Calculated properties

We ran PBE0-D3(BJ)//ωB97X-D3(BJ) on the gas-phase dissociative ionization e⁻ + CoCp(C2Me2) → CoCp⁺ + MeC≡CMe + 2 e⁻ (C2Me2: 2-butyne) (remark: not checked against measurements; a ground state's spin is unsure) and found that its thermochemical threshold energy at 0 K is 8.74 eV.

When the gas-phase dissociative electron attachment e⁻ + BMe(NMe2)2 → BMe(NMe2) + NMe2⁻ is calculated with CCSD(T)//ωB97X-D3(BJ) (remark: not checked against measurements), the thermochemical threshold energy at 0 K is 4.17 eV.

We ran CCSD(T)//ωB97X-D3(BJ) on the gas-phase dissociative electron attachment e⁻ + LaCl2(OiPr) → LaCl(OiPr) + Cl⁻ (remark: not checked against measurements) and found that its thermochemical threshold energy at 0 K is 1.72 eV.

We ran r²SCAN-D4//ωB97X-D3(BJ) on the gas-phase ion-pair formation e⁻ + ZrCl3(hmds) → ZrCl3⁻ + hmds⁺ (rearranged) + e⁻ (hmds: bis(trimethylsilyl)amido) (remark: not checked against measurements; a ground state's spin is unsure) and found that its thermochemical threshold energy at 0 K is 8.92 eV.

When the gas-phase ion-pair formation e⁻ + BMe2(dmp) → BMe(dmp)⁺ + CH3⁻ + e⁻ (dmp: 3-dimethylaminopropyl) is calculated with r²SCAN-D4//ωB97X-D3(BJ) (remark: not checked against measurements), the thermochemical threshold energy at 0 K is 8.04 eV.

We ran r²SCAN-D4//ωB97X-D3(BJ) on the gas-phase ion-pair formation e⁻ + PdCl2(cod) → PdCl(cod)⁺ + Cl⁻ + e⁻ (cod: 1,5-cyclooctadiene) (remark: not checked against measurements) and found that its thermochemical threshold energy at 0 K is 6.44 eV.

We ran B2GP-PLYP-D3(BJ)//ωB97X-D3(BJ) on the gas-phase ion-pair formation e⁻ + Cr(C2Me2)(CO)4 → Cr(CO)4⁻ + MeC≡CMe⁺ + e⁻ (C2Me2: 2-butyne) (remark: not checked against measurements; spin-contaminated) and found that its thermochemical threshold energy at 0 K is 9.83 eV.

When the gas-phase ion-pair formation e⁻ + NbCl4(NHtBu) → NbCl3(NHtBu)⁺ + Cl⁻ + e⁻ is calculated with ωB97M-V//ωB97X-D3(BJ) (remark: not checked against measurements), the thermochemical threshold energy at 0 K is 6.38 eV.

We ran ωB97M-V//ωB97X-D3(BJ) on the gas-phase ion-pair formation e⁻ + Co(acac)(CO) → Co(CO)⁺ + acac⁻ + e⁻ (acac: acetylacetonato) (remark: not checked against measurements) and found that its thermochemical threshold energy at 0 K is 8.41 eV.

We ran ωB97M-V//ωB97X-D3(BJ) on the gas-phase dissociative ionization e⁻ + TeCl(NEt2) → Te(NEt2) + Cl⁺ + 2 e⁻ (remark: not checked against measurements) and found that its thermochemical threshold energy at 0 K is 15.72 eV.

When the gas-phase dissociative ionization e⁻ + TiF2(NMe2) → TiF2 + NMe2⁺ (rearranged) + 2 e⁻ is calculated with CCSD(T)//ωB97X-D3(BJ) (remark: not checked against measurements), the thermochemical threshold energy at 0 K is 9.65 eV.

We ran r²SCAN-D4//ωB97X-D3(BJ) on the gas-phase ion-pair formation e⁻ + Hf(OMe)4(NMe3) → Hf(OMe)3(NMe3)⁺ + OCH3⁻ + e⁻ (remark: not checked against measurements) and found that its thermochemical threshold energy at 0 K is 7.42 eV.